We ran GGA-PBEsol on Ga2AlAs3 (P3m1) (+2% uniaxial strain along [11-20], other dimensions held) and found that its mean NN distance is 2.470 Å, its shortest Ga nearest-neighbour distance is 2.470 Å and its largest Ga–ligand distance in the first coordination shell is 2.490 Å.
We ran rVV10 on BiTeCl (P63mc) (remark: without LO-TO splitting) and found that its highest-frequency Γ mode without LO–TO splitting is 186 cm-1.
When Ba2SrPbO (P4/mmm) (+1.2% biaxial strain in the (001) plane) is calculated with GGA-PBE, the volume per atom is 32.4 Å³/atom.
When SnHfO₄ (P3̄m1, #164) is calculated with HSE, the calculated lowest direct band-gap energy E_dir is 3.889 eV.
When Pb₅STe₄ (I4/mmm, #139) (at 1.5 GPa) is calculated with GFN1-xTB (tight binding), the volume per atom is 28.3 Å³/atom.
We ran PET-MAD-S 1.6 (machine-learned potential) on MoWP₃N (Cm, #8) and found that its ΔE_f is -0.28 eV atom⁻¹.
When B1 InN (+1.6% biaxial strain in the (001) plane) is calculated with RPBE, the strain energy per atom is 4.854 meV atom⁻¹ and the mean in-plane stress σ_∥ (positive = tensile) is 3.261 GPa.
We ran DFT-LDA on Cd₃Mg₂O₅ (Imm2, #44) and found that its ΔE_f is -1.72 eV atom⁻¹.
We ran HSE06@PBE on Pb₃ZnO₄ (P4mm, #99) and found that its calculated lowest direct band-gap energy E_dir is 2.784 eV.
When Ru₇Nb₄Ta₃ (P4mm, #99) (+0.75% biaxial strain in the (001) plane) is calculated with GGA-PBE, the strain perpendicular to the (001) plane is -0.979 %.
We ran GGA-PBEsol on an ultrathin sheet of GeSe (-2% biaxial strain in its plane) and found that its mean NN distance is 2.508 Å, its separation of the outermost nuclei along the surface normal is 2.688 Å, its shortest Ge nearest-neighbour distance is 2.508 Å and its largest Ge–ligand distance in the first coordination shell is 2.660 Å.
When 8H-ZnS (P6₃mc, #186) (+1.5% uniaxial strain along [0001]) is calculated with PET-OMAD-S (machine-learned potential), the strain energy per atom is 1.601 meV atom⁻¹ and the uniaxial stress (tension positive) is 1.793 GPa.
When Ta₅N₆ (P6₃/mcm, #193) (+1.6% uniaxial strain along [11-20]) is calculated with GGA-PBE, the c is 10.41 Å, the density is 13.22 g/cc, the mean NN distance is 2.153 Å, the shortest Ta nearest-neighbour distance is 2.135 Å, the largest Ta–ligand distance in the first coordination shell is 2.218 Å and the mean transverse strain ε_trans is -0.393 %. When unstrained Ta5N6 (hexagonal, P63/mcm) is measured, a = 5.16, c = 10.27 Å (X-ray and neutron diffraction).
We ran r²SCAN on Bi₂Mg₂Ca (P3̄m1, #164) (+3% uniaxial strain along [0001]) and found that its lowest zone-centre optic mode frequency (negative when imaginary) is 56.90 cm-1.
We ran GGA-PBE on Cu₂LiP₂ (I4/mmm, #139) (+1.2% uniaxial strain along [001]) (remark: doubtful) and found that its uniaxial stress (tension positive) is 2.001 GPa.
We ran MS2 on Ca3Pb (Pm-3m) (-1% biaxial strain in the (110) plane) (remark: doubtful: the average over energy may be far from the value at the Fermi level itself, and can even change the other way) and found that its D(E) averaged from about 0.2 eV below to about 0.2 eV above E_F is 0.300 states/eV per atom and its average electron speed at the Fermi level is 1.610 10⁵ m/s.